With r²SCAN, we obtain for monoclinic ordered AgFeSe$_{0.5}$Te$_{1.5}$ (C2, monoclinic) (remark: not the ground state) a mean distance from the Fe site to its 4 nearest neighbours of 2.558 Å.